crystal & system & method & remark & ΔBE(Hf 4f7/2) vs. gas-phase HfI$_4$ (reference Hf bonded to 4 I) [eV] & initial-state term of ΔE$_B$(Hf 4f7/2) relative to Hf attached to 4 I in HfI$_4$ gas [eV] & final-state relaxation contribution to the Hf 4f7/2 chemical shift from hafnium bonded to 4 iodine atoms in the free HfI$_4$ molecule [eV] \\
\hline
HfO$_2$(-111) (monoclinic, hydroxylated, 2.3 terminal OH nm⁻² + 2.3 bridging OH nm⁻²) & Hf atom (in HHfI2O; bonded to O and 2 I, and to 3 O of the surface) of the adsorbed product of the step O-HfI3* + H2O → O-HfI2(OH)* + HI (earlier: HfI4 binds at O-H and loses I as HI), coverage 0.76 per nm² & r²SCAN ΔSCF on r²SCAN+rVV10 geometries & not checked against measurements; the product may have lower forms; less sure for a transition metal in a compound & -1.43 & -0.95 & -0.48 \\